Calculated properties

r2SCAN gives a Ga atom (bonded to 4 O; 3.91 Å from the defect) at an O vacancy (charge 0; the missing O was bonded to 2 In, 1 Ga and 1 Zn; nearest metals Ga at 1.5 Å, Zn at 1.8 Å, In at 2.0 Å, In at 2.5 Å and Zn at 3.3 Å) in amorphous InGaZnO$_4$ quenched at 3 K/ps (remark: such values missed their lab check; a learned potential made the glass) a C_Q(⁷¹Ga) of -20.9 MHz and an EFG asymmetry parameter η of 0.29.